Computed values

aniline adsorbed on GaN(0001), with H on three in four of the top Ga atoms, coverage 0.95 per nm², intact
functional: r²SCAN+rVV10
remark: the slab has an unscreened polarization field; a bond of the surface opens
closest bonding distance of adsorbate N to surface Ga: 2.09 angstrom
maximum adsorption-induced C–N bond length change: 0.055 angstrom
maximum adsorption-induced N–H bond length change: 0.018 angstrom
maximum change in C–C bond length upon adsorption: -0.015 angstrom